DFT results

With LDA, we obtain for CsRbSnI6 (I-4m2) an average volume per atom of 40 Å3/atom. Calculations on HfZrTa2NbC5 (Imm2) ((001) plane strained biaxially by -1.5%) with r2SCAN yield a mean density of states in a window of roughly ±0.2 eV centred on EF of 0.295 states/eV per atom, an energy relative to the unstrained structure of 10.96 meV/atom and an average in-plane normal stress (+ tensile, − compressive) of -10.13 GPa. With PBEsol+U+D4, we obtain for Zn2SeO (P-4m2) a min. optical phonon freq. at Γ (imag. as negative) of 51.00 1/cm. With MACE-MPA-0 (machine-learned potential), we obtain for Mo2Ir (Cmcm) a formation energy of -0.1 eV atom⁻¹. Calculations on beta-beryllia (uniaxially strained by -3% along [100]) with r2SCAN-L yield a me* of 0.60 mₑ. With HSE06, we obtain for HfTi2Zn2Al2 (C2/m) a theoretical E_gap of 0.0 eV. With r2SCAN, we obtain for InGa6P7 (R3) an average volume per atom of 21 Å3/atom. Calculations on geikielite (MgTiO3) (R-3) (-3% uniaxial strain along [0001]) with PBEsol yield an energy relative to the unstrained structure of 6.871 meV/atom and a stress along the uniaxial loading direction (positive for tension) of -7.078 GPa. With r2SCAN, we obtain for RbCdBiBr6 (P312) a theoretical smallest valence-to-conduction band gap at the same k-point of 3.914 eV. With LDA, we obtain for SnSc2Se2Te2 (C2) (C2 order) (remark: doubtful: it includes the strain energy of another functional's geometry) a formation energy of -1.0 eV atom⁻¹. With SevenNet-0 (machine-learned potential), we obtain for Ag3HfF7 (Cm) (uniaxially strained by -2.4% along [100]) an average volume per atom of 16 Å3/atom. With PET-OMat-S (machine-learned potential), we obtain for Y2LuZn6Al6 (Fmmm) a bulk modulus B0 of 80 GPa. Calculations on K2LiSb (Cmcm) with B3LYP yield a theoretical smallest valence-to-conduction band gap at the same k-point of 2.158 eV. With r2SCAN, we obtain for AuAgCu6In4 (P3m1) an a of 4.445 Å, a lattice parameter c of 11.20 Å, a ρ of 9.923 g/cc and an avg. NN distance rNN of 2.641 Å. Measurements on unstrained CoSi2 (Fm-3m) find a Debye temperature of 510 K. Calculations on CoSi2 (C2/m) (on the lattice of CoGe2) with r2SCAN yield a θD from the mean sound velocity of 452.8 K. With r2SCAN+D3(BJ), we obtain for TaWS2Te2 (P3m1) a theoretical E_gap of 0.0 eV.